Formula; Symmetry; System; Method; Remark; Result
rock-salt BaS; Fm-3m; -; PBEsol; -; "shear modulus (Hill average) 26.44 GPa; Young's modulus (Hill average) 66.63 GPa; elastic constant C11 105.2 GPa; elastic constant C12 16.80 GPa; elastic constant C44 18.49 GPa"
Sr2CuO2I; R-3m; -; PBEsol; -; "shear modulus (Hill average) 19.31 GPa; Young's modulus (Hill average) 51.30 GPa; elastic constant C11 82.74 GPa; elastic constant C12 40.10 GPa; elastic constant C13 30.68 GPa"
CdK2Si; Cmcm; -; PBEsol; -; "shear modulus (Hill average) 9.99 GPa; Young's modulus (Hill average) 25.28 GPa; Poisson's ratio (Hill average) 0.265; longitudinal speed of sound in a polycrystal 3.326 km/s; transverse speed of sound in a polycrystal 1.881 km/s; elastic Debye temperature 195.9 K"
monoclinic InSe; -; -; rVV10; -; "shear modulus (Hill average) 15.70 GPa; Young's modulus (Hill average) 39.79 GPa; energy relative to the P63/mmc structure 10.81 meV/atom; Poisson's ratio (Hill average) 0.267"
ScTe4Tl2Y; P2/m; -; PBEsol; -; "shear modulus (Hill average) 22.42 GPa; Young's modulus (Hill average) 56.03 GPa; Poisson's ratio (Hill average) 0.250; longitudinal speed of sound in a polycrystal 3.115 km/s; transverse speed of sound in a polycrystal 1.799 km/s; elastic Debye temperature 188.2 K"
Rh2Si2Sr; I4/mmm; -; PET-OMat-S (machine-learned potential); -; "shear modulus (Hill average) 61.44 GPa; Young's modulus (Hill average) 146.6 GPa; elastic constant C11 190.9 GPa; elastic constant C12 69.80 GPa; elastic constant C13 47.09 GPa; elastic constant C33 80.91 GPa"
C2TaW; Imm2; using the TaWN2 cell parameters; MACE-MPA-0 (machine-learned potential); -; "shear modulus (Hill average) 206.6 GPa; Young's modulus (Hill average) 548.4 GPa; Poisson's ratio (Hill average) 0.327; longitudinal speed of sound in a polycrystal 7.181 km/s; transverse speed of sound in a polycrystal 3.638 km/s; elastic Debye temperature 557.2 K"
CuNb9; Cmmm; -; PET-OMat-S (machine-learned potential); -; "shear modulus (Hill average) 30.61 GPa; Young's modulus (Hill average) 86.51 GPa; Poisson's ratio (Hill average) 0.413; longitudinal speed of sound in a polycrystal 4.960 km/s; transverse speed of sound in a polycrystal 1.907 km/s; elastic Debye temperature 246.8 K"
In3PAs2; I-4m2; -; PET-OMat-S (machine-learned potential); -; "shear modulus (Hill average) 27.58 GPa; Young's modulus (Hill average) 70.18 GPa; elastic constant C11 94.36 GPa; elastic constant C12 20.43 GPa; elastic constant C13 39.21 GPa; elastic constant C33 75.53 GPa"
ordered TaW0.25Mo0.75; C2/m; -; EAM (force field); -; "shear modulus (Hill average) 91.04 GPa; Young's modulus (Hill average) 240.4 GPa; highest zone-centre vibration of the computed cell 236.1 cm⁻¹; energy relative to the Pmmm order -0.149 meV/atom; Poisson's ratio (Hill average) 0.320; longitudinal speed of sound in a polycrystal 4.819 km/s"
ordered RuAs1.5P0.5; Pm; -; PET-OMAD-S (machine-learned potential); -; "shear modulus (Hill average) 99.02 GPa; Young's modulus (Hill average) 245.9 GPa; Poisson's ratio (Hill average) 0.242; longitudinal speed of sound in a polycrystal 6.065 km/s; transverse speed of sound in a polycrystal 3.539 km/s; elastic Debye temperature 463.5 K"
In4IrPt3Sr2; P-4m2; using the Sr2IrPt3Al4 cell parameters; r2SCAN; -; "shear modulus (Hill average) 23.97 GPa; Young's modulus (Hill average) 69.09 GPa; elastic constant C11 212.9 GPa; elastic constant C12 168.9 GPa; elastic constant C13 205.4 GPa; elastic constant C33 260.3 GPa"
ClCsF6; R-3m; -; AM05; -; "shear modulus (Hill average) 5.96 GPa; Young's modulus (Hill average) 15.81 GPa; elastic constant C11 23.96 GPa; elastic constant C12 11.20 GPa; elastic constant C13 10.20 GPa"
NiO6SrTe; P312; -; MACE-MPA-0+D3(BJ) (machine-learned potential); -; "shear modulus (Hill average) 43.43 GPa; Young's modulus (Hill average) 113.9 GPa; elastic constant C11 199.9 GPa; elastic constant C12 95.20 GPa; elastic constant C13 51.46 GPa; elastic constant C33 138.9 GPa"
AlCoCu3; I4mm; -; EAM (force field); doubtful: the cell is unstable against strain in DFT; "shear modulus (Hill average) 24.92 GPa; Young's modulus (Hill average) 69.51 GPa; elastic constant C11 113.8 GPa; elastic constant C12 111.9 GPa; elastic constant C13 105.0 GPa; elastic constant C33 117.5 GPa"
HgCdTe2; P63mc; -; PET-OMAD-S (machine-learned potential); -; "shear modulus (Hill average) 10.18 GPa; Young's modulus (Hill average) 28.08 GPa; elastic constant C11 53.24 GPa; elastic constant C12 35.03 GPa; elastic constant C13 27.48 GPa; elastic constant C33 61.54 GPa"
EuMgAl3; I-4m2; -; SevenNet-0 (machine-learned potential); -; "shear modulus (Hill average) 15.90 GPa; Young's modulus (Hill average) 42.87 GPa; elastic constant C11 56.09 GPa; elastic constant C12 37.81 GPa; elastic constant C13 41.22 GPa; elastic constant C33 79.03 GPa"
BeCd3S4; I-42m; -; PET-OMAD-S (machine-learned potential); -; "shear modulus (Hill average) 25.05 GPa; Young's modulus (Hill average) 66.82 GPa; elastic constant C11 88.70 GPa; elastic constant C12 56.74 GPa; elastic constant C13 56.13 GPa; elastic constant C33 86.48 GPa"
CdMg2SeTe3Zn; Pm; -; MACE-MPA-0 (machine-learned potential); -; "shear modulus (Hill average) 14.37 GPa; Young's modulus (Hill average) 38.25 GPa; Poisson's ratio (Hill average) 0.331; longitudinal speed of sound in a polycrystal 3.575 km/s; transverse speed of sound in a polycrystal 1.799 km/s; elastic Debye temperature 188.9 K"
Ga4GeO14Si3; R-3m; -; MACE-MPA-0 (machine-learned potential); -; "shear modulus (Hill average) 113.2 GPa; Young's modulus (Hill average) 289.8 GPa; elastic constant C11 430.7 GPa; elastic constant C12 208.9 GPa; elastic constant C13 135.8 GPa; elastic constant C33 252.4 GPa"
ClCuH2O; Pmma; -; PBEsol; -; "shear modulus (Hill average) 9.23 GPa; Young's modulus (Hill average) 25.68 GPa; Poisson's ratio (Hill average) 0.391; longitudinal speed of sound in a polycrystal 3.833 km/s; transverse speed of sound in a polycrystal 1.621 km/s"
NbPt; R-3m; -; PET-OMAD-S (machine-learned potential); -; "shear modulus (Hill average) 66.65 GPa; Young's modulus (Hill average) 180.8 GPa; energy relative to the Pmma structure 307.6 meV/atom; Poisson's ratio (Hill average) 0.356; longitudinal speed of sound in a polycrystal 4.478 km/s; transverse speed of sound in a polycrystal 2.117 km/s"
BiIn3Te4; I4/mmm; -; PET-MAD-S 1.6 (machine-learned potential); -; "shear modulus (Hill average) 15.19 GPa; Young's modulus (Hill average) 40.25 GPa; elastic constant C11 81.32 GPa; elastic constant C12 23.33 GPa; elastic constant C13 15.95 GPa; elastic constant C33 73.16 GPa"
PtRh4; R-3m; -; PET-OMat-S (machine-learned potential); -; "shear modulus (Hill average) 121.2 GPa; Young's modulus (Hill average) 312.0 GPa; elastic constant C11 424.6 GPa; elastic constant C12 165.7 GPa; elastic constant C13 143.9 GPa; elastic constant C33 437.5 GPa"
FeNi4Pt; Cmmm; -; SevenNet-0 (machine-learned potential); -; "shear modulus (Hill average) 56.50 GPa; Young's modulus (Hill average) 154.5 GPa; Poisson's ratio (Hill average) 0.367; longitudinal speed of sound in a polycrystal 4.862 km/s; transverse speed of sound in a polycrystal 2.225 km/s; elastic Debye temperature 328.1 K"
KLaBr4; P4/mmm; -; PET-MAD-S 1.6 (machine-learned potential); -; "shear modulus (Hill average) 12.25 GPa; Young's modulus (Hill average) 31.83 GPa; elastic constant C11 51.51 GPa; elastic constant C12 30.42 GPa; elastic constant C13 10.62 GPa; elastic constant C33 39.57 GPa"
FeSc4Zn3; P4/mmm; -; PET-OMat-S (machine-learned potential); -; "shear modulus (Hill average) 37.36 GPa; Young's modulus (Hill average) 96.31 GPa; elastic constant C11 119.8 GPa; elastic constant C12 48.24 GPa; elastic constant C13 62.77 GPa; elastic constant C33 97.84 GPa"
Ag2BaF8Ir; P2/m; -; SevenNet-0 (machine-learned potential); -; "shear modulus (Hill average) 6.12 GPa; Young's modulus (Hill average) 17.22 GPa; Poisson's ratio (Hill average) 0.407; longitudinal speed of sound in a polycrystal 2.625 km/s; transverse speed of sound in a polycrystal 1.038 km/s; elastic Debye temperature 136.2 K"
Cr4MgGa; P4/nmm; on the lattice of Cr4AlGa; PET-OMat-S (machine-learned potential); -; "shear modulus (Hill average) 74.95 GPa; Young's modulus (Hill average) 196.5 GPa; elastic constant C11 281.5 GPa; elastic constant C12 127.9 GPa; elastic constant C13 122.9 GPa; elastic constant C33 251.5 GPa"
Hf4MnPd3; P4/mmm; using the Ti4MnPd3 cell parameters; r2SCAN; doubtful; "shear modulus (Hill average) 60.38 GPa; Poisson's ratio (Hill average) 0.401; longitudinal speed of sound in a polycrystal 4.890 km/s; transverse speed of sound in a polycrystal 1.992 km/s; elastic Debye temperature 273.2 K"
AgAl4CaGe2; R-3m; -; PET-OMat-S (machine-learned potential); -; "shear modulus (Hill average) 30.09 GPa; Young's modulus (Hill average) 77.60 GPa; elastic constant C11 104.7 GPa; elastic constant C12 46.63 GPa; elastic constant C13 38.43 GPa; elastic constant C33 98.18 GPa"
Bi3Cu4Rb; P4/mmm; -; SevenNet-l3i5 (machine-learned potential); -; "shear modulus (Hill average) 10.24 GPa; Young's modulus (Hill average) 27.58 GPa; elastic constant C11 36.12 GPa; elastic constant C12 28.45 GPa; elastic constant C13 23.85 GPa; elastic constant C33 46.13 GPa"